First-principles data

vapor-phase ligand metathesis of WBr₅ with TiCl₄ giving WBr₄Cl and TiBrCl₃; transition-state theory with Eckart tunneling on r2SCAN-D4//ωB97X-D3(BJ) (remark: not checked against measurements; overstated, as the saddle lies below the reactants; strong spin-orbit coupling is left out); log10 of the high-pressure-limit rate constant (cm³ molecule⁻¹ s⁻¹) at 100 °C -15.6; log10 of the high-pressure-limit rate constant (cm³ molecule⁻¹ s⁻¹) at 200 °C -15.7; log10 of the high-pressure-limit rate constant (cm³ molecule⁻¹ s⁻¹) at 300 °C -15.8; log10 of the high-pressure-limit rate constant (cm³ molecule⁻¹ s⁻¹) at 400 °C -15.8
reaction TaI$_5$(g) + SiHCl$_3$(g) → Ta(SiCl$_3$)I$_4$(g) + HI(g); transition-state theory with Eckart tunneling on r2SCAN-D4//ωB97X-D3(BJ) (remark: not checked against measurements); log10 of the high-pressure-limit rate constant (cm³ molecule⁻¹ s⁻¹) at 100 °C -32.2; log10 of the high-pressure-limit rate constant (cm³ molecule⁻¹ s⁻¹) at 200 °C -28.8; log10 of the high-pressure-limit rate constant (cm³ molecule⁻¹ s⁻¹) at 300 °C -26.5; log10 of the high-pressure-limit rate constant (cm³ molecule⁻¹ s⁻¹) at 400 °C -24.9
NbCl$_5$ + CH$_3$C(O)OH → Nb(CH$_3$C(O)O)Cl$_4$ + HCl (protonolysis, gas phase); transition-state theory with Eckart tunneling on ωB97M-V//ωB97X-D3(BJ) (remark: this method missed its lab check on rates; overstated, as the saddle lies below the reactants); log10 of the high-pressure-limit rate constant (cm³ molecule⁻¹ s⁻¹) at 100 °C -13.0; log10 of the high-pressure-limit rate constant (cm³ molecule⁻¹ s⁻¹) at 200 °C -13.2; log10 of the high-pressure-limit rate constant (cm³ molecule⁻¹ s⁻¹) at 300 °C -13.3; log10 of the high-pressure-limit rate constant (cm³ molecule⁻¹ s⁻¹) at 400 °C -13.3
vapor-phase conversion of MoOCl$_4$ and GeH$_4$ into MoH(O)Cl$_3$ and GeH$_3$Cl by exchange of ligands; transition-state theory with Eckart tunneling on PBE0-D3(BJ)//ωB97X-D3(BJ) (remark: not checked against measurements); log10 of the high-pressure-limit rate constant (cm³ molecule⁻¹ s⁻¹) at 100 °C -25.4; log10 of the high-pressure-limit rate constant (cm³ molecule⁻¹ s⁻¹) at 200 °C -22.8; log10 of the high-pressure-limit rate constant (cm³ molecule⁻¹ s⁻¹) at 300 °C -21.0; log10 of the high-pressure-limit rate constant (cm³ molecule⁻¹ s⁻¹) at 400 °C -19.8